Simulation summary

Calculations on MgCdNb2S7 (space group C2) with r2SCAN+rVV10 (remark: doubtful: it includes the strain energy of another functional's geometry) yield an enthalpy of mixing ΔH_mix from the C2/m end members Mg2Nb2S7 and Cd2Nb2S7 of -0.104 meV/atom.